Calculated properties

formula, symmetry, case, functional, average volume per atom [Å3/atom]
scandium digermanide (ScGe2), "Cmcm, No. 63", +2% (001) biaxial strain, hybrid DFT (HSE06), 18.8